Simulation summary

At the RPBE level, Co substituting for Ni at the Σ7 (321)[1̄11] symmetric tilt grain boundary in CsCl-type NiAl (one solute atom per 0.92 nm²) (remark: not checked against measurements) shows a segregation energy from a substitutional site in bulk NiAl (negative if bound) (most stable site) of -0.07 eV.